Mo$_2$TaN$_3$ (P$\bar{3}$m1, no. 164), under biaxial strain of +0.75% in the (10$\bar{1}$0) plane | PET-OMat-S (machine-learned potential) | energy relative to the unstrained structure 2.541 meV/atom | mean in-plane stress (negative in compression) 5.153 GPa
AlIn$_3$O$_6$ (R3, no. 146), uniaxial strain ∥ [0001]: -2.4%, transverse dimensions constant | DFT (PBE) | energy relative to the unstrained structure 5.315 meV/atom | stress along the uniaxial loading direction (positive for tension) -5.716 GPa
Sn$_2$AlAgNa$_4$ (C2/m, no. 12), uniaxial [001] strain of +1% | PET-OMAD-S (machine-learned potential) | energy relative to the unstrained structure 0.322 meV/atom | stress along the uniaxial loading direction (positive for tension) 0.379 GPa
zinc blende ZnSe (F$\bar{4}$3m, no. 216), +2% (111) biaxial strain, out-of-plane dimension fixed | PBEsol+D3(BJ) | energy relative to the unstrained structure 9.439 meV/atom | mean in-plane stress (negative in compression) 3.212 GPa
Hf2TiN3 (Immm), -0.8% biaxial strain in the (001) plane | PET-OMat-S (machine-learned potential) | energy relative to the unstrained structure 2.206 meV/atom | mean in-plane stress (negative in compression) -4.011 GPa
h-BN (P63/mmc), +2.4% biaxial strain in the (0001) plane | rev-vdW-DF2 | energy relative to the unstrained structure 32.24 meV/atom | mean in-plane stress (negative in compression) 23.04 GPa
plumbous oxide (PbO), free-standing 2D crystal, in-plane uniaxial ε = -2.4%, ⊥ shortest lattice translation | PET-OMAD-S (machine-learned potential) | energy relative to the unstrained structure 0.974 meV/atom | 2D uniaxial stress σ (positive in tension) -0.399 N/m
Ti$_3$PbSr$_2$O$_9$ (P4/mmm, no. 123), +1% (001) biaxial strain, out-of-plane dimension fixed | r2SCAN meta-GGA | energy relative to the unstrained structure 2.974 meV/atom | mean in-plane stress (negative in compression) 4.286 GPa
ZnMgO$_2$ (P4/mmm, no. 123), under biaxial strain of +1.5% in the (001) plane | WC | energy relative to the unstrained structure 3.023 meV/atom | mean in-plane stress (negative in compression) 3.957 GPa
Sc3AlN4 (Pm), -3% biaxial strain in the (010) plane | revPBE (remark: doubtful: it includes the strain energy of another functional's geometry) | energy relative to the unstrained structure 15.54 meV/atom
Mo$_3$WN$_2$ (Imm2, no. 44), +1.6% (100) biaxial strain, out-of-plane dimension fixed | PET-OMat-S (machine-learned potential) | energy relative to the unstrained structure 13.21 meV/atom | mean in-plane stress (negative in compression) 10.22 GPa
ZnMg$_5$O$_6$ (C2/m, no. 12), under biaxial strain of -1% in the (001) plane | PBEsol+D3 | energy relative to the unstrained structure 2.387 meV/atom | mean in-plane stress (negative in compression) -4.071 GPa